Computed values

| crystal | symmetry | theory | remark | ΔEf [eV/atom] |
|---|---|---|---|---|
| trigonal K₂Pb₂AsSb | P3m1, #156 | OFR2 | doubtful: it includes the strain energy of another functional's geometry | -0.37 |